- SnNbVS6 [Cm]: PBE calculated bandgap energy 0.0 eV